V3Ga2N (P4132): theory against experiment

Density
- experiment: 7.01 g/cm³ (cubic, calculated from lattice parameter)
- calculated, r2SCAN: 7.22 g/cm³
- calculated, r²SCAN+rVV10: 7.27 g/cm³
- calculated, PBEsol: 7.313 g/cm³

Lattice constant a
- experiment: 6.62 Å (cubic)
- calculated, r2SCAN: 6.557 Å
- calculated, PBEsol: 6.528 Å